dissociation of adsorbed CH3CHCH2 into adsorbed CH2CHCH2 and H on CO-precovered Rh(111) (9.9 CO per nm²), 1.01 nm² surface supercell; RPBE//rev-vdW-DF2; reverse activation barrier from the separately adsorbed products 0.50 eV; ΔEa,app (covered − clean), with gas-phase reference states 1.87 eV
Cl-loss channel forming RuF⁻ in DEA to gaseous RuFCl; CCSD(T)//ωB97X-D3(BJ) (remark: not checked against measurements); thermodynamic energy threshold E_thr at 0 K 2.80 eV
hexagonal lanthanum sesquioxide, H interstitial (H_i), charge 0, spin 1/2, about D3d symmetry, nucleus: O with 4 La at 2.35 to 2.44 Å and 1 H at 2.47 Å, 2.47 Å from the atom with the most spin, mean of 6 alike; HSE06 (remark: this charge is never the stable one); smallest-magnitude principal value of the ¹⁷O hyperfine tensor -2.18 MHz; ¹⁷O HFC principal value Aii (second largest in magnitude) -2.26 MHz; oxygen-17 hyperfine interaction tensor eigenvalue farthest from zero -30.9 MHz; core-polarization contribution to the ¹⁷O isotropic hyperfine coupling constant 8.16 MHz
clean W(110), reaction [C4H10O3P]H* + Hf(OtBu)4 → [C4H10O3P]Hf(OtBu)3* + tBuOH (Hf(OtBu)4 = tetrakis(tert-butoxo)hafnium) at a full inhibitor layer of butylphosphonic acid (bound by BuPO3H2 → PC4H10O3* + ½ H2; 5.4 per nm²), less one molecule per cell,, supercell area 1.48 nm², p_gas = 10 Pa; transition-state theory on r2SCAN+rVV10 (remark: not checked against measurements; a higher saddle may lie on the way; a product has no bond to the surface, and might desorb; an inhibitor lifts off the surface, over an unknown barrier; an unconfirmed saddle; the reference layer relaxed to a lower form; with estimated vibrations); common logarithm of the net per-site reaction rate in s⁻¹ at 150 °C, competition from other reactions ignored -11.5; common logarithm of the net per-site reaction rate in s⁻¹ at 250 °C, competition from other reactions ignored -10.8; common logarithm of the net per-site reaction rate in s⁻¹ at 350 °C, competition from other reactions ignored -10.2
amorphous In-Ga-Zn-O (In:Ga:Zn = 1:2:1), O atom (bonded to 3 In and 1 Zn; 2.78 Å from the defect) at interstitial H (charge -1; as a hydroxyl; nearest metals In at 2.5 Å, In at 2.6 Å, In at 2.6 Å, Ga at 2.9 Å and In at 3.0 Å); r²SCAN (remark: not checked against measurements; a learned potential made the glass; it may ionize in a larger cell; metals trap two of the electrons, and in HSE06 such forms are almost never as stable as charge +1; includes a lasting rearrangement of the glass; without the cell's charged background, about 0.2 eV higher per unit of positive charge; with the core hole its sign may differ); initial-state ΔBE(O 1s) vs. the O mean in the defect-free film -0.21 eV; ΔEB(O 1s, initial state) with respect to the same site in the defect-free cell 0.13 eV
free-standing single layer of 1T-PtSe2 with one adsorbed platinum atom; r2SCAN+rVV10 (remark: such values missed their lab check); E(+/0) - E_VBM 0.25 eV; E_CBM - E(+/0) 1.32 eV; position of the +1/0 defect transition level relative to E_vac -5.70 eV; E(0/−) - E_VBM 1.51 eV; E_CBM - E(0/−) 0.06 eV; position of the 0/-1 defect transition level relative to E_vac -4.44 eV
β-Si3N4(0001) with 6.0 NH2 and 6.0 NH per nm², B atom (in BCl2H5HfN3; bonded to 2 N and 2 Cl) of the adsorbed product of the step Hf-N-H* + BCl3 → Hf-N-BCl2* + HCl (earlier: HfCl4 binds at N-H and loses Cl as HCl, then NH3 replaces the grafted group's Cl with NH2, releasing HCl (three times)), coverage 0.67 per nm²; PBEsol ΔSCF on r2SCAN+rVV10 geometries (remark: not checked against measurements; the product may have lower forms); ΔEB(B 1s) relative to B bound to 3 Cl in BCl3(g) -4.95 eV
Ga in place of one Si atom 1.5 Å below the Si-terminated CoSi2(111) surface; RPBE on rescaled rev-vdW-DF2 geometries (remark: the same calculation in rev-vdW-DF2 missed its lab check on pure metals; the thin clean slab is slightly more stable with its upper planes slid); E_form(Ga_Si) with respect to GaH3(g) − 3/2 H2(g) and solid Si -0.39 eV; E_seg (vs. equivalent site 6.1 Å deep, negative when this site is preferred) 0.09 eV